First-principles data

According to r2SCAN, TeS (P1) (-3% biaxial strain in (001), no Poisson relaxation) (remark: doubtful: it relaxed to a cell whose proportions differ from the given one's by over 8%) has a static k value of 14.7.
At the PBEsol level, CaBi2SnO6 (calcium bismuth tin oxide) (R3) (pressurized to 6 GPa) shows a static k value of 32.6.